DFT-PBEsol predicts that tetragonal RhZnAl [No. 107] has a density of 7.98 g/cm³, an energy above the lowest-energy combination of other phases of 156 meV atom⁻¹ and a DOS at the Fermi level of 0.73 per eV per atom.
r²SCAN+rVV10 gives Ra2PO2N2H [Pnma] a ΔEf of -1.9 eV/atom.
DFT (r2SCAN) predicts that orthorhombic Li2SiTe2Se [No. 36] has an atomic volume of 28 Å3/atom.
DFT (r2SCAN) gives WC-type CrC a B0 of 362 GPa.
r²SCAN+rVV10 predicts that the (110) surface of Hg3BeSe4 [I-42m] has an E_surf of 0.4 J m⁻².
DFT (r2SCAN) gives a neutral Hf vacancy in triclinic Sc18Hf4Zn41 [No. 1] a change in net spin moment caused by a single vacancy of 0.00 μB.
evGW0 predicts that SiC [Pnnm] has a calculated Eg of 3.7 eV. Experiment gives SiC (α, P63mc) a band gap of 3.02 eV (indirect).
r²SCAN+rVV10 predicts that monoclinic Bi2Cr5O18 [No. 5] has an atomic volume of 15 Å3/atom.
r²SCAN+rVV10, against HSE06's band edges predicts that Si on P's site in InAlP2 [I-42d] has a donor ionization energy of 2.13 eV, an acceptor level above the VBM of 0.64 eV, a deepest defect transition level, from the nearer of the VBM and CBM of 0.64 eV, a photon energy at the acceptor emission maximum of 1.53 eV and a classical capture barrier of 3.53 eV.
r²SCAN+rVV10 predicts that the (10-10) facet of hexagonal Th5Bi3 [No. 193] has an E_surf of 1.1 J m⁻².
DFT (r2SCAN) gives tetragonal CsRu2Ir2Ga2As2 [No. 115] a B0 of 67 GPa.
DFT (r2SCAN) gives Ti7Ga2Sn2B8 [Pmn21] an atomic volume of 12 Å3/atom.
DFT (r2SCAN) gives a neutral O vacancy in Mg3MoO6 [R3] (O-rich) a formation enthalpy of 5.2 eV.
DFT (r2SCAN) predicts that orthorhombic Be2SiS2Br4 [No. 72] has a shear modulus of 5 GPa and a Young modulus of 12 GPa.
r²SCAN+rVV10 predicts that monoclinic MgNiP2S6 [No. 4] has a net magnetization of 0.0 μB/atom.
r²SCAN+rVV10 predicts that trigonal Ta2CSeS [No. 150] has an interlayer slip barrier per unit area of 0.16 meV Å⁻² and a sliding barrier ΔE_slide (larger value if there are two inequivalent gaps) of 0.17 meV Å⁻².